1. Re2O5 (Cmmm, #65): DFT-PBEsol ρ(300 K) for 8 nm × 8 nm wire 4.5 uOhm cm
2. NiH (Fm-3m): DFT-PBEsol ρ(300 K) for 8 nm × 8 nm wire 14.5 uOhm cm
3. Pt3InAl2 (P6/mmm, #191): DFT-PBEsol ρ(300 K) for 8 nm × 8 nm wire 7.1 uOhm cm
4. Sc3InO (Pm-3m): DFT-PBEsol ρ(300 K) for 8 nm × 8 nm wire 41.2 uOhm cm
5. tetradymite-type Hf2PTe2 (R-3m): DFT-PBEsol ρ(300 K) for 8 nm × 8 nm wire 43.4 uOhm cm
6. LuAg4In (F-43m, #216): DFT-PBEsol ρ(300 K) for 8 nm × 8 nm wire 101.4 uOhm cm
7. LiScB2C2 (P-6m2): DFT-PBEsol ρ(300 K) for 8 nm × 8 nm wire 23.3 uOhm cm
8. Sc3CS2 (R-3m, #166): DFT-PBEsol ρ(300 K) for 8 nm × 8 nm wire 32.4 uOhm cm
9. La3BeCl3 (Pm-3m, #221): DFT-PBEsol ρ(300 K) for 8 nm × 8 nm wire 114.0 uOhm cm
10. Ba2CdZn (Fm-3m, #225): DFT-PBEsol ρ(300 K) for 8 nm × 8 nm wire 35.9 uOhm cm
11. ZrTaCN (P4/mmm, #123): DFT-PBEsol ρ(300 K) for 8 nm × 8 nm wire 21.4 uOhm cm
12. Ca2Cu2I (P-6m2, #187): DFT-PBEsol ρ(300 K) for 8 nm × 8 nm wire 20.9 uOhm cm